Within revPBE+D3(BJ), Al5P2As3 (space group Cm) is found to have a calculated minimum vertical band gap of 1.880 eV. Within PBEsol, a neutral S vacancy in Nb2SC MAX phase (space group P63/mmc) (32-atom cell) is found to have a mean radial displacement of the defect's first coordination shell (positive outward) of 0.017 Å and a maximum atomic displacement in the host lattice of 0.038 Å. A Sb dopant on a Sn site (SbSn) in SnGe5Si2 (space group P3m1) (1 in 4) was studied in rSCAN, where its mean density of states in a window of roughly ±0.4 eV centred on E_F equals 0.175 states/eV per atom. Within WC, LuScSbBi (space group R3m) is found to have a mean density of states in a window of roughly ±0.2 eV centred on E_F of 0.178 states/eV per atom and an average band velocity magnitude at E_F of 7.095 10⁵ m/s. Within PBEsol, a neutral Hg-on-Ge antisite in V6HgGe (space group Pm-3) (32-atom cell) (remark: doubtful) is found to have a total spin moment m_s of the cell of 0.004 μB. Within PBE, a Sn dopant on a Sb site (SnSb) (site 2 of 2) in a sheet of GeSb2SeTe3 (under +1% of biaxial strain in its plane, 1 in 8) is found to have a calculated maximum bandgap in the neighbourhood of the Fermi energy of 0.624 eV and a calculated HOMO-LUMO gap of 0.000 eV. A neutral Se vacancy (site 2 of 4) in Nb3MoS4Se4 (space group Pm) (24-atom cell, from the pure elements) was studied in LDA (remark: doubtful: it includes the strain energy of another functional's geometry), where its defect formation enthalpy ΔH_f equals 2.73 eV. TaSiC2 (space group R3m) was studied in PBE, where its min. optical phonon freq. at Γ (imag. as negative) equals 140.2 cm⁻¹. Within MACE-MPA-0+D3(BJ) (machine-learned potential), In6Te2Se3S (space group Cm) is found to have a compression modulus of 23 GPa. A neutral H interstitial in ZnSe (space group I-4m2) (under +1.2% of biaxial strain in the (001) plane, 32-atom cell, Se-rich) was studied in MACE-MPA-0 (machine-learned potential), where its defect formation enthalpy ΔH_f equals 1.43 eV. NbPS (001) (space group Immm) (6.0 Å film) was studied in r2SCAN+rVV10 (remark: doubtful: it includes the strain energy of another functional's geometry), where its γ_surf equals 1.69 J m⁻². Within PBE+D3(BJ), a Cd dopant on a Cu site (CdCu) in SnCuO2 (space group P4mm) (1 in 8) is found to have a substitutional energy of -1.17 eV.